Computed values

ScHfIrZn [F-43m] | r²SCAN | L* (CIELAB colour) 67 | a* (CIELAB colour) 10 | yellowness (b*) 0.00 | chroma in the CIE L*a*b* colour space 10